Relaxed structures from a DFT study of C on O's site next to Y on Zr's site in HfZrO4 (Pc); polar orthorhombic phase, Hf and Zr in alternate (001) planes, at a 4-fold site of O

They can include metastable forms, forms that only their symmetry keeps from distorting, and reference structures, such as a clean host or a free molecule. Many lattices were held, and may come from another functional. Learned potentials proposed many of the starting structures, and made any amorphous part.

A supercell with the defect (1 C, 16 Hf, 63 O, 1 Y and 15 Zr atoms, charge -1), relaxed in r2SCAN:
96
Lattice="10.5309 0 -0.0159 -0.0154 5.0511 10.1562 5.2654 -10.1022 -0.008" pbc="T T T"
Hf 5.434 -8.913 0.016
Hf 13.299 -6.256 0.023
Hf 8.097 -1.207 -0.007
Hf 5.201 -3.808 0.143
O 9.302 -4.84 1.238
O 6.66 -0.218 1.234
O 9.28 0.145 1.211
O 11.908 -5.242 1.262
O 1.421 -0.195 1.262
O 4.029 0.196 1.25
O 6.633 -5.306 1.366
O 3.969 -4.916 1.36
O 3.345 -2.217 1.736
O 11.186 -7.956 1.789
O 8.555 -7.203 1.835
O 11.212 -2.886 1.808
O 8.568 -2.172 1.807
O 5.91 -8.006 1.878
O 13.808 -7.233 1.874
O 5.938 -2.874 1.89
Zr 10.346 -6.244 2.523
Zr 7.705 -3.897 2.528
Zr 5.086 -1.157 2.539
Zr 10.374 -1.187 2.522
Zr 2.475 1.187 2.55
Zr 7.712 1.161 2.523
Zr 5.099 -6.261 2.58
Zr 12.978 -3.873 2.556
O 11.735 -5.241 3.805
O 9.115 -4.863 3.795
O 1.237 -0.203 3.819
O 6.484 -0.193 3.791
O 3.861 0.184 3.809
O 9.128 0.192 3.774
O 6.48 -5.247 3.864
O 3.837 -4.869 3.851
O 12.456 -7.918 4.342
O 4.535 -2.188 4.348
O 9.824 -2.184 4.341
O 9.805 -7.237 4.352
O 15.084 -7.241 4.407
O 7.196 -2.873 4.359
O 12.442 -2.849 4.359
O 1.925 2.183 4.386
Hf 8.079 -1.183 5.033
Hf 10.731 1.163 5.05
Hf 8.068 -6.214 5.071
Hf 13.329 -6.222 5.075
Hf 5.443 -3.858 5.095
Hf 10.704 -3.872 5.061
Hf 2.839 -1.17 5.119
Hf 5.439 1.179 5.079
O 11.957 -5.194 6.306
O 9.305 -4.843 6.307
O 14.598 -4.837 6.332
O 11.947 -0.199 6.332
O 6.742 -0.149 6.26
O 9.358 0.164 6.272
O 4.013 0.284 6.335
O 6.689 -5.282 6.355
O 5.993 -2.935 6.845
O 6.004 2.256 6.798
O 11.202 -2.908 6.896
O 3.304 -2.17 6.891
O 8.593 -2.134 6.871
O 0.668 2.144 6.911
O 3.312 2.912 6.91
O 8.584 3 6.929
Zr 7.833 1.163 7.461
Zr 10.372 -6.222 7.559
Zr 15.652 -6.215 7.593
Zr 13.03 -3.857 7.588
Zr 7.708 -3.825 7.585
Zr 10.393 -1.186 7.606
Zr 2.479 1.176 7.612
Y 5.214 -1.088 7.764
O 9.252 0.221 8.831
O 11.786 -5.338 8.88
O 6.497 -5.186 8.903
O 14.395 -4.856 8.89
O 9.123 -4.815 8.877
O 11.778 -0.214 8.892
O 3.75 0.229 9.009
C 6.661 0.394 9.046
O 12.41 -2.902 9.432
O 7.078 -2.705 9.374
O 9.788 -2.187 9.441
O 1.869 2.233 9.432
O 4.537 2.922 9.408
O 9.769 2.859 9.443
O 7.175 1.812 9.536
O 4.48 -2.186 9.623
Hf 10.686 -3.9 10.113
Hf 8.082 -1.076 10.134
Hf 10.715 1.162 10.119
Hf 2.788 3.916 10.124

A supercell with the defect (1 C, 16 Hf, 63 O, 1 Y and 15 Zr atoms, charge -1), relaxed in HSE06:
96
Lattice="10.5309 0 -0.0159 -0.0154 5.0511 10.1562 5.2654 -10.1022 -0.008" pbc="T T T"
Hf 5.437 -8.901 0.025
Hf 13.3 -6.261 0.029
Hf 8.107 -1.19 0.008
Hf 5.2 -3.808 0.142
O 9.31 -4.851 1.244
O 6.677 -0.197 1.244
O 9.294 0.136 1.217
O 11.917 -5.23 1.267
O 1.433 -0.182 1.271
O 4.043 0.183 1.258
O 6.645 -5.299 1.384
O 3.98 -4.921 1.365
O 3.354 -2.231 1.727
O 11.198 -7.936 1.775
O 8.569 -7.219 1.828
O 11.222 -2.87 1.796
O 8.58 -2.185 1.793
O 5.922 -7.985 1.865
O 13.82 -7.246 1.861
O 5.953 -2.854 1.866
Zr 10.342 -6.245 2.53
Zr 7.702 -3.893 2.535
Zr 5.087 -1.16 2.547
Zr 10.371 -1.191 2.532
Zr 7.708 1.169 2.538
Zr 5.098 -6.256 2.589
Zr 12.976 -3.873 2.559
Zr 2.471 1.191 2.56
O 11.719 -5.226 3.806
O 9.097 -4.874 3.797
O 1.216 -0.186 3.822
O 6.464 -0.176 3.793
O 3.843 0.171 3.811
O 9.108 0.176 3.777
O 6.463 -5.232 3.874
O 3.82 -4.881 3.852
O 12.444 -7.904 4.33
O 9.798 -7.245 4.341
O 7.183 -2.857 4.339
O 12.431 -2.838 4.341
O 4.527 -2.198 4.334
O 9.814 -2.196 4.327
O 7.18 -7.908 4.367
O 15.075 -7.252 4.389
Hf 8.078 -1.189 5.044
Hf 8.065 -6.217 5.082
Hf 13.329 -6.227 5.084
Hf 10.704 -3.867 5.069
Hf 5.442 -3.849 5.108
Hf 2.835 -1.175 5.126
Hf 5.433 1.186 5.091
Hf 10.729 1.171 5.062
O 11.968 -5.186 6.313
O 9.318 -4.855 6.314
O 14.609 -4.848 6.339
O 11.956 -0.189 6.339
O 6.751 -0.14 6.261
O 9.365 0.158 6.283
O 4.017 0.275 6.34
O 6.7 -5.271 6.368
O 6.013 -2.921 6.835
O 6.013 2.265 6.794
O 11.216 -2.892 6.882
O 3.314 -2.19 6.872
O 8.606 -2.151 6.86
O 0.681 2.16 6.902
O 3.324 2.898 6.899
O 8.601 2.98 6.913
Zr 7.831 1.157 7.472
Zr 10.369 -6.225 7.568
Zr 15.649 -6.215 7.603
Zr 13.027 -3.852 7.593
Zr 7.708 -3.825 7.598
Zr 10.391 -1.188 7.617
Zr 2.477 1.177 7.62
Y 5.216 -1.085 7.768
O 9.245 0.209 8.835
O 11.776 -5.333 8.886
O 6.486 -5.176 8.909
O 14.385 -4.862 8.891
O 9.113 -4.827 8.882
O 11.768 -0.203 8.894
O 3.741 0.221 9.011
C 6.656 0.389 9.051
O 12.4 -2.892 9.414
O 7.075 -2.7 9.366
O 9.78 -2.198 9.425
O 1.86 2.242 9.419
O 4.526 2.91 9.395
O 9.756 2.853 9.429
O 7.162 1.792 9.513
O 4.469 -2.197 9.605
Hf 10.686 -3.895 10.122
Hf 8.078 -1.077 10.142
Hf 10.712 1.167 10.125
Hf 2.787 3.911 10.136

A supercell with the defect (1 C, 16 Hf, 63 O, 1 Y and 15 Zr atoms, charge -1), relaxed in PBEsol:
96
Lattice="10.5309 0 -0.0159 -0.0154 5.0511 10.1562 5.2654 -10.1022 -0.008" pbc="T T T"
Hf 5.435 -8.913 0.016
Hf 13.298 -6.26 0.025
Hf 8.1 -1.207 -0.005
Hf 5.191 -3.804 0.15
O 9.302 -4.843 1.245
O 6.658 -0.217 1.243
O 9.277 0.142 1.217
O 11.907 -5.241 1.271
O 1.42 -0.195 1.269
O 4.027 0.196 1.257
O 6.631 -5.303 1.367
O 3.966 -4.92 1.371
O 3.351 -2.225 1.728
O 11.189 -7.951 1.783
O 8.556 -7.205 1.832
O 11.217 -2.882 1.805
O 8.574 -2.177 1.804
O 5.913 -8.003 1.875
O 13.812 -7.24 1.872
O 5.943 -2.867 1.889
Zr 10.34 -6.243 2.522
Zr 7.7 -3.899 2.525
Zr 5.081 -1.154 2.538
Zr 10.372 -1.186 2.522
Zr 2.472 1.185 2.55
Zr 7.705 1.16 2.523
Zr 5.096 -6.261 2.582
Zr 12.973 -3.874 2.556
O 11.732 -5.241 3.808
O 9.113 -4.861 3.797
O 1.236 -0.203 3.823
O 6.48 -0.193 3.795
O 3.859 0.184 3.814
O 9.125 0.192 3.776
O 6.478 -5.246 3.866
O 3.835 -4.869 3.856
O 12.456 -7.92 4.336
O 9.806 -7.234 4.347
O 4.535 -2.187 4.34
O 9.825 -2.181 4.335
O 7.191 -7.921 4.372
O 15.085 -7.239 4.4
O 7.196 -2.875 4.352
O 12.443 -2.851 4.353
Hf 8.08 -1.184 5.032
Hf 10.732 1.163 5.048
Hf 8.069 -6.213 5.07
Hf 13.33 -6.223 5.075
Hf 5.444 -3.855 5.095
Hf 10.705 -3.871 5.059
Hf 2.841 -1.171 5.122
Hf 5.439 1.179 5.081
O 11.957 -5.193 6.313
O 9.305 -4.842 6.313
O 14.599 -4.838 6.34
O 11.947 -0.197 6.34
O 6.742 -0.149 6.266
O 9.359 0.164 6.28
O 4.014 0.284 6.345
O 6.688 -5.278 6.362
O 5.998 -2.924 6.844
O 6.01 2.259 6.798
O 11.209 -2.903 6.891
O 3.312 -2.175 6.888
O 8.599 -2.138 6.867
O 0.675 2.149 6.906
O 3.317 2.908 6.906
O 8.59 2.994 6.924
Zr 7.831 1.16 7.458
Zr 10.369 -6.218 7.555
Zr 15.649 -6.214 7.592
Zr 13.028 -3.856 7.587
Zr 7.703 -3.823 7.584
Zr 10.39 -1.185 7.604
Zr 2.476 1.175 7.612
Y 5.219 -1.076 7.775
O 9.245 0.218 8.833
O 11.782 -5.339 8.884
O 6.494 -5.187 8.906
O 14.392 -4.858 8.895
O 9.12 -4.815 8.879
O 11.774 -0.215 8.895
O 3.744 0.228 9.016
C 6.656 0.404 9.048
O 12.411 -2.905 9.425
O 7.08 -2.709 9.371
O 9.787 -2.187 9.433
O 1.867 2.231 9.426
O 4.536 2.923 9.399
O 9.765 2.856 9.433
O 7.17 1.79 9.535
O 4.481 -2.185 9.62
Hf 10.687 -3.902 10.11
Hf 8.082 -1.078 10.13
Hf 10.716 1.16 10.119
Hf 2.789 3.916 10.122

A supercell with the defect (1 C, 16 Hf, 63 O, 1 Y and 15 Zr atoms, charge -1), relaxed in RPBE:
96
Lattice="10.5309 0 -0.0159 -0.0154 5.0511 10.1562 5.2654 -10.1022 -0.008" pbc="T T T"
Hf 5.434 -8.916 0.006
Hf 13.299 -6.256 0.015
Hf 5.202 -3.813 0.137
O 9.289 -4.83 1.235
O 6.642 -0.235 1.229
O 4.012 0.213 1.247
O 9.26 0.156 1.206
O 6.614 -5.314 1.347
O 11.895 -5.254 1.26
O 1.404 -0.206 1.255
O 3.952 -4.905 1.359
O 11.175 -7.971 1.809
O 11.201 -2.897 1.829
O 3.331 -2.201 1.759
O 8.556 -2.165 1.82
O 5.897 -8.021 1.902
O 8.54 -7.191 1.855
O 13.794 -7.224 1.895
O 5.927 -2.888 1.912
Zr 10.343 -6.244 2.511
Zr 7.703 -3.905 2.515
Zr 5.081 -1.153 2.526
Zr 10.369 -1.182 2.509
Zr 2.472 1.181 2.541
Zr 7.709 1.153 2.51
Zr 5.093 -6.261 2.569
Zr 12.974 -3.873 2.551
O 6.492 -5.265 3.847
O 11.746 -5.259 3.796
O 3.85 -4.855 3.842
O 9.128 -4.848 3.785
O 1.252 -0.224 3.809
O 6.497 -0.213 3.782
O 3.874 0.198 3.802
O 9.141 0.207 3.762
O 9.826 -7.217 4.364
O 15.104 -7.22 4.422
O 7.218 -2.9 4.374
O 12.462 -2.873 4.379
O 4.555 -2.168 4.36
O 9.843 -2.164 4.352
O 1.948 2.157 4.404
O 7.213 2.158 4.368
Hf 8.079 -1.183 5.023
Hf 10.732 1.158 5.036
Hf 8.072 -6.216 5.061
Hf 13.329 -6.222 5.066
Hf 5.445 -3.861 5.083
Hf 10.702 -3.876 5.05
Hf 2.844 -1.17 5.115
Hf 5.44 1.174 5.069
O 6.673 -5.294 6.346
O 11.942 -5.206 6.303
O 9.29 -4.832 6.305
O 14.583 -4.827 6.327
O 6.727 -0.166 6.262
O 11.933 -0.211 6.328
O 9.347 0.172 6.265
O 4.005 0.292 6.335
O 5.992 2.244 6.814
O 5.975 -2.943 6.864
O 11.191 -2.92 6.917
O 3.298 -2.155 6.918
O 8.58 -2.124 6.89
O 11.185 2.133 6.912
O 3.301 2.922 6.932
O 8.566 3.013 6.954
Zr 7.827 1.162 7.447
Zr 10.372 -6.219 7.55
Zr 15.646 -6.212 7.581
Zr 13.028 -3.856 7.576
Zr 7.701 -3.831 7.57
Zr 10.388 -1.183 7.594
Zr 2.473 1.172 7.601
Y 5.219 -1.077 7.765
O 9.255 0.235 8.817
O 11.795 -5.348 8.868
O 6.504 -5.203 8.891
O 9.129 -4.8 8.866
O 14.405 -4.839 8.883
O 11.784 -0.229 8.882
O 3.758 0.241 8.996
C 6.667 0.387 9.035
O 12.434 -2.923 9.448
O 7.095 -2.727 9.384
O 1.887 2.212 9.447
O 4.561 2.944 9.426
O 9.807 -2.167 9.456
O 7.187 1.797 9.541
O 9.786 2.877 9.455
O 4.512 -2.154 9.648
Hf 10.686 -3.901 10.102
Hf 8.077 -1.078 10.12
Hf 10.716 1.159 10.111
Hf 8.077 3.841 10.134
Hf 2.789 3.917 10.113
